NbRu₂Fe intermetallic [No. 123], (1 1 0) surface plane, 4.4 Å thick / LDA (remark: doubtful: it includes the strain energy of another functional's geometry) / surface energy: 2.48 J/m²
Bi₂Se₂Te [No. 71], (1 0 0) surface plane, 10.6 Å thick / r²SCAN / surface energy: 0.42 J/m²
Ca3Pd4Bi2 [C2/m], (001) surface, 8.9 Å film / r²SCAN+SOC / surface energy: 0.80 J/m²
Fe₆CoPd₅ intermetallic [No. 71], (0 0 1) surface plane, 11.2 Å thick / EAM (force field) / surface energy: 1.69 J/m²
La₂PtPd intermetallic [No. 166], (11-20) surface plane, 6.3 Å thick / r²SCAN+SOC (remark: doubtful: it includes the strain energy of another functional's geometry) / surface energy: 1.07 J/m²
In3Te [Pnma], (001) surface, 16.1 Å film / r²SCAN (remark: doubtful) / surface energy: 0.26 J/m²
CaPtGe (calcium platinum germanide) [No. 189], (10-10) surface plane, 18.2 Å thick / vdW-DF2 (remark: doubtful: it includes the strain energy of another functional's geometry) / surface energy: 0.74 J/m²
Ta2VO6 [P42/mnm], (100) surface, 9.5 Å film / PBEsol+U (remark: not the ground state; doubtful: it includes the strain energy of another functional's geometry) / surface energy: 1.31 J/m²
KAuC2 [P4/mmm], (110) surface, 12.0 Å film / HSE12 (remark: doubtful: it includes the strain energy of another functional's geometry) / surface energy: 0.14 J/m²
AgH₃NBr [No. 11], (0 1 0) surface plane, 14.8 Å thick / HSE06 / surface energy: 0.07 J/m²
Sc₂TiNbGe₂ (scandium titanium niobium germanide) [No. 115], (0 0 1) surface plane, 7.3 Å thick / PBEsol / surface energy: 1.10 J/m²
Y₆GaAs₂ (yttrium gallium arsenide) [No. 189], (10-10) surface plane, 13.6 Å thick / r²SCAN+SOC (remark: doubtful: it includes the strain energy of another functional's geometry) / surface energy: 0.69 J/m²
BaMn₂Ge₂ (barium manganese germanide) [No. 139], (1 0 1) surface plane, 7.7 Å thick / r²SCAN (remark: doubtful: it includes the strain energy of another functional's geometry) / surface energy: 1.03 J/m²
HgSnBi₂ intermetallic [No. 225], (1 1 0) surface plane, 13.5 Å thick / PET-OMAD-S (machine-learned potential) / surface energy: 0.32 J/m²
AgCu2AuSn2 [Cmcm], (010) surface, 18.9 Å film / PET-OMat-S (machine-learned potential) / surface energy: 0.54 J/m²
Ti₂CO [No. 141], (1 1 0) surface plane, 7.5 Å thick / MACE-MPA-0 (machine-learned potential) / surface energy: 2.83 J/m²